According to PET-OMat-S (machine-learned potential), PdNiSn2 (P4mm) (+4.5% biaxial (001) strain at constant perpendicular cell length) has a strain energy per atom of 39.50 meV per atom and a half-trace of the in-plane stress tensor (compression negative) of 6.859 GPa.

At the PET-OMat-S (machine-learned potential) level, Sr2CuPd3P4 (P-4m2) (+3% biaxial (001) strain at constant perpendicular cell length) shows a strain energy per atom of 18.82 meV per atom and a half-trace of the in-plane stress tensor (compression negative) of 5.190 GPa.

According to GFN1-xTB (tight binding), Ti8Ge (I4/mmm) (ε_[110] = +1%, uniaxial) has a strain energy per atom of 0.604 meV per atom and a uniaxial normal stress (compression negative) of 1.049 GPa.

At the PET-OMAD-S (machine-learned potential) level, Ni6BBi2 (Fm-3m) (+0.5% uniaxial strain along [110]) shows a strain energy per atom of -0.144 meV per atom and a uniaxial normal stress (compression negative) of -0.019 GPa.

According to PET-OMat-S (machine-learned potential), Lu2S3 (lutetium sulfide) (Pnma) (uniaxial strain ∥ [001]: +2%, transverse dimensions constant) has a strain energy per atom of 2.604 meV per atom and a uniaxial normal stress (compression negative) of 1.994 GPa.

According to r2SCAN meta-GGA, YTaO4 (yttrium tantalate) (Cmc2_1) (uniaxial strain ∥ [001]: +3%, transverse dimensions constant) has a strain energy per atom of 8.296 meV per atom and a uniaxial normal stress (compression negative) of 6.938 GPa.

At the DFT (PBEsol) level, Fe2Co3Cu3 (P-4m2) (+2% uniaxial strain along [110], other dimensions held) (remark: doubtful) shows a strain energy per atom of 4.187 meV per atom.

According to SG4, In5GaP3Sb3 (P3m1) (ε_[0001] = +2.4%, uniaxial) has a strain energy per atom of 4.471 meV per atom and a uniaxial normal stress (compression negative) of 2.104 GPa.

At the rVV10 level, C8H7BrO2 (P-1) (-1% biaxial strain parallel to (001)) shows a strain energy per atom of 0.076 meV per atom and a half-trace of the in-plane stress tensor (compression negative) of -0.221 GPa.

According to r2SCAN meta-GGA, Au2InBi (P4/mmm) (uniaxial strain ∥ [100]: -2.25%, transverse dimensions constant) (remark: doubtful) has a strain energy per atom of 3.978 meV per atom.

According to PET-OMAD-S (machine-learned potential), Cr4Fe2AlGa (Pmmn) (-1% biaxial strain parallel to (010)) has a strain energy per atom of 3.126 meV per atom and a half-trace of the in-plane stress tensor (compression negative) of -4.549 GPa.

According to optB88-vdW, SiO2 (P6222) (-1.6% uniaxial strain along [0001]) has a strain energy per atom of 0.999 meV per atom and a uniaxial normal stress (compression negative) of -1.452 GPa.